Crystal  Space group  System  Theory  Near-Fermi-level density of states (DOS, window half-width ≈ 0.4 eV) [states/eV per atom]
La1 O4 Pd2  I4₁/a  neutral Pd vacancy, 28-atom cell  HISS  0.268